Simulation summary

a collision-limit estimate on CCSD(T)//PBE0-D3(BJ) with Lindemann falloff gives the gas-phase reaction HCOOH → COOH + H (remark: not checked against measurements) a log10 of the upper-bound rate coefficient in s⁻¹ (300 °C, 100 Pa N2 buffer gas) of -23.6.
a collision-limit estimate on CCSD(T)//PBE0-D3(BJ) with Lindemann falloff predicts that the gas-phase reaction CH3CHNCH3 → CH3CHNCH2 + H (remark: not checked against measurements) has a log10 of the upper-bound rate coefficient in s⁻¹ (300 °C, 100 Pa N2 buffer gas) of -17.1.
a collision-limit estimate on ωB97M(2)//PBE0-D3(BJ) with Lindemann falloff predicts that the gas-phase reaction cyclo[C(CH3)(SiI3)CHCHCHCH] → MeCp + SiI3 (remark: not checked against measurements) has a log10 of the upper-bound rate coefficient in s⁻¹ (300 °C, 100 Pa N2 buffer gas) of -4.7.
a collision-limit estimate on PBE0-D3(BJ) with Lindemann falloff predicts that the gas-phase reaction Ir(EtCp)(chd) → Ir(chd) + EtCp (chd: 1,3-cyclohexadiene) (remark: not checked against measurements) has a log10 of the upper-bound rate coefficient in s⁻¹ (300 °C, 100 Pa N2 buffer gas) of -25.8.
transition-state theory on ωB97M(2)//PBE0-D3(BJ) with Lindemann falloff predicts that the gas-phase reaction AlH2(MeCp) → AlH3 + cyclo[C(CH2)CHCHCHCH] (remark: the same calculation in ωB97M-V missed its lab check on main-group rates; the saddle lies below the separated products; a bond opens before this saddle, over an unknown barrier) has a log10 of the upper-bound rate coefficient in s⁻¹ (300 °C, 100 Pa N2 buffer gas) of -5.1.
a collision-limit estimate on ωB97M(2)//PBE0-D3(BJ) with Lindemann falloff gives the gas-phase reaction AlH(CH3)I → Al(CH3)I + H (remark: not checked against measurements) a log10 of the upper-bound rate coefficient in s⁻¹ (300 °C, 100 Pa N2 buffer gas) of -15.6.
a collision-limit estimate on ωB97M(2)//PBE0-D3(BJ) with Lindemann falloff gives the gas-phase reaction Ta(CH3)3Cl2 → Ta(CH3)2Cl2 + CH3 (remark: not checked against measurements) a log10 of the upper-bound rate coefficient in s⁻¹ (300 °C, 100 Pa N2 buffer gas) of -4.1.
a collision-limit estimate on PBE0-D3(BJ) with Lindemann falloff gives the gas-phase reaction CH2CCHC(CH2)OH → CH2C(OH)CHCCH + H (remark: not checked against measurements) a log10 of the upper-bound rate coefficient in s⁻¹ (300 °C, 100 Pa N2 buffer gas) of -14.0.
a collision-limit estimate on r2SCAN-D4//PBE0-D3(BJ) with Lindemann falloff gives the gas-phase reaction AlCpCl2 → AlCl2 + Cp (remark: not checked against measurements) a log10 of the upper-bound rate coefficient in s⁻¹ (300 °C, 100 Pa N2 buffer gas) of -9.9.
a collision-limit estimate on PBE0-D3(BJ) with Lindemann falloff gives the gas-phase reaction CH3C(O)CHCCH2 → CH3CO + CH2CCH (remark: not checked against measurements) a log10 of the upper-bound rate coefficient in s⁻¹ (300 °C, 100 Pa N2 buffer gas) of -9.4.
a collision-limit estimate on CCSD(T)//PBE0-D3(BJ) with Lindemann falloff gives the gas-phase reaction Al(EtCp)Cl2 → AlCl2 + EtCp (remark: not checked against measurements) a log10 of the upper-bound rate coefficient in s⁻¹ (300 °C, 100 Pa N2 buffer gas) of -10.5.
a collision-limit estimate on ωB97M(2)//PBE0-D3(BJ) with Lindemann falloff predicts that the gas-phase reaction RhCl(CO)2 → RhCl(CO) + CO (remark: not checked against measurements; spin-orbit coupling is treated only roughly; the products need a change of spin) has a log10 of the upper-bound rate coefficient in s⁻¹ (300 °C, 100 Pa N2 buffer gas) of -3.5.
a collision-limit estimate on PBE0-D3(BJ) with Lindemann falloff gives the gas-phase reaction RhO2 → RhO + O (remark: not checked against measurements) a log10 of the upper-bound rate coefficient in s⁻¹ (300 °C, 100 Pa N2 buffer gas) of -25.0.
a collision-limit estimate on ωB97M(2)//PBE0-D3(BJ) with Lindemann falloff predicts that the gas-phase reaction SiCl3OCH(CH2N(CH3)2)(CH3) → SiCl3OCH(CH2NCH3)(CH3) + CH3 (remark: not checked against measurements) has a log10 of the upper-bound rate coefficient in s⁻¹ (300 °C, 100 Pa N2 buffer gas) of -10.9.
a collision-limit estimate on r2SCAN-D4//PBE0-D3(BJ) with Lindemann falloff gives the gas-phase reaction NbH3Cp2 → NbHCp2 + H2 (remark: not checked against measurements; the products need a change of spin) a log10 of the upper-bound rate coefficient in s⁻¹ (300 °C, 100 Pa N2 buffer gas) of 6.5.
transition-state theory on ωB97M(2)//PBE0-D3(BJ) with Lindemann falloff gives the gas-phase reaction Al(CH2CHCH2)I2 → AlI + CH2CHCH2I (remark: the same calculation in ωB97M-V missed its lab check on main-group rates; the saddle lies below the separated products; a bond opens before this saddle, over an unknown barrier) a log10 of the upper-bound rate coefficient in s⁻¹ (300 °C, 100 Pa N2 buffer gas) of -9.7.
a collision-limit estimate on ωB97M(2)//PBE0-D3(BJ) with Lindemann falloff predicts that the gas-phase reaction RuH2(PF3)4 → Ru(PF3)4 + H2 (remark: not checked against measurements) has a log10 of the upper-bound rate coefficient in s⁻¹ (300 °C, 100 Pa N2 buffer gas) of 1.5.
a collision-limit estimate on ωB97M-V//PBE0-D3(BJ) with Lindemann falloff gives the gas-phase reaction Mo((CH3)3CN)2(N(CH3)2)2 → Mo((CH3)3CN)2(N(CH3)2) + N(CH3)2 (remark: not checked against measurements) a log10 of the upper-bound rate coefficient in s⁻¹ (300 °C, 100 Pa N2 buffer gas) of -7.0.
a collision-limit estimate on ωB97M(2)//PBE0-D3(BJ) with Lindemann falloff predicts that the gas-phase reaction CHCCHCCF2 → CHCCHCCF + F (remark: not checked against measurements) has a log10 of the upper-bound rate coefficient in s⁻¹ (300 °C, 100 Pa N2 buffer gas) of -23.3.
a collision-limit estimate on CCSD(T)//PBE0-D3(BJ) with Lindemann falloff gives the gas-phase reaction AlHBr2 → AlBr2 + H (remark: not checked against measurements) a log10 of the upper-bound rate coefficient in s⁻¹ (300 °C, 100 Pa N2 buffer gas) of -18.6.
a collision-limit estimate on ωB97M(2)//PBE0-D3(BJ) with Lindemann falloff predicts that the gas-phase reaction AlH(N(CH3)2)2 → AlH(N(CH3)2) + N(CH3)2 (remark: not checked against measurements) has a log10 of the upper-bound rate coefficient in s⁻¹ (300 °C, 100 Pa N2 buffer gas) of -15.5.
a collision-limit estimate on CCSD(T)//PBE0-D3(BJ) with Lindemann falloff predicts that the gas-phase reaction CH3N(CH3)CH2CHCH2 → CH3N(CH3)CHCHCH2 + H (remark: not checked against measurements) has a log10 of the upper-bound rate coefficient in s⁻¹ (300 °C, 100 Pa N2 buffer gas) of -13.1.
a collision-limit estimate on PBE0-D3(BJ) with Lindemann falloff predicts that the gas-phase reaction Al(C2H5)2(acac) → Al(C2H5)2 + acac (acac: acetylacetonate) (remark: not checked against measurements) has a log10 of the upper-bound rate coefficient in s⁻¹ (300 °C, 100 Pa N2 buffer gas) of -29.2.
a collision-limit estimate on CCSD(T)//PBE0-D3(BJ) with Lindemann falloff gives the gas-phase reaction CH3C(CH2)CH3 → CH3CCH2 + CH3 (remark: not checked against measurements) a log10 of the upper-bound rate coefficient in s⁻¹ (300 °C, 100 Pa N2 buffer gas) of -18.2.
a collision-limit estimate on PBE0-D3(BJ) with Lindemann falloff predicts that the gas-phase reaction N2H4 → NH2NH + H (remark: not checked against measurements) has a log10 of the upper-bound rate coefficient in s⁻¹ (300 °C, 100 Pa N2 buffer gas) of -15.5.
a collision-limit estimate on ωB97M(2)//PBE0-D3(BJ) with Lindemann falloff gives the gas-phase reaction Al(dmap)(CH3)2 → Al(CH3)2 + dmap (dmap: 1-dimethylamino-2-propoxide) (remark: not checked against measurements) a log10 of the upper-bound rate coefficient in s⁻¹ (300 °C, 100 Pa N2 buffer gas) of -32.3.
a collision-limit estimate on ωB97M-V//PBE0-D3(BJ) with Lindemann falloff predicts that the gas-phase reaction Al(EtCp)(CH3)2 → Al(cyclo[C(CH2)CHCHCHCH])(CH3)2 + CH3 (remark: not checked against measurements) has a log10 of the upper-bound rate coefficient in s⁻¹ (300 °C, 100 Pa N2 buffer gas) of -10.2.
a collision-limit estimate on ωB97M(2)//PBE0-D3(BJ) with Lindemann falloff gives the gas-phase reaction Ir(MeCp)(chd) → Ir(cyclo[CH2CHCHCHCHCH])(MeCp) + H (chd: 1,3-cyclohexadiene) (remark: not checked against measurements) a log10 of the upper-bound rate coefficient in s⁻¹ (300 °C, 100 Pa N2 buffer gas) of -17.2.
a collision-limit estimate on CCSD(T)//PBE0-D3(BJ) with Lindemann falloff gives the gas-phase reaction ZnBr2 → ZnBr + Br (remark: not checked against measurements) a log10 of the upper-bound rate coefficient in s⁻¹ (300 °C, 100 Pa N2 buffer gas) of -23.3.
a collision-limit estimate on ωB97M(2)//PBE0-D3(BJ) with Lindemann falloff predicts that the gas-phase reaction Zr(N(CH3)2)3Cp → Zr(N(CH3)2)3 + Cp (remark: not checked against measurements) has a log10 of the upper-bound rate coefficient in s⁻¹ (300 °C, 100 Pa N2 buffer gas) of -17.7.
a collision-limit estimate on CCSD(T)//PBE0-D3(BJ) with Lindemann falloff gives the gas-phase reaction CH2CNH → CH2CN + H (remark: not checked against measurements) a log10 of the upper-bound rate coefficient in s⁻¹ (300 °C, 100 Pa N2 buffer gas) of -11.9.
a collision-limit estimate on r2SCAN-D4//PBE0-D3(BJ) with Lindemann falloff gives the gas-phase reaction Al(N(CH3)2)2(dmap) → Al(N(CH3)2)(dmap) + N(CH3)2 (dmap: 1-dimethylamino-2-propoxide) (remark: not checked against measurements) a log10 of the upper-bound rate coefficient in s⁻¹ (300 °C, 100 Pa N2 buffer gas) of -12.8.